* Si(110) terminated with 1 ML H (one per top Si atom) and loaded with 1.6 HCl/nm², removal of one surface atom as SiHCl2(g), 1.25 nm² cell: RPBE//r2SCAN+rVV10 (remark: not checked against measurements; a rebuilt layer, which a real surface needn't reach; an upper bound) lowest removal energy found among the sites, with any ligands supplied by the surface 2.24 eV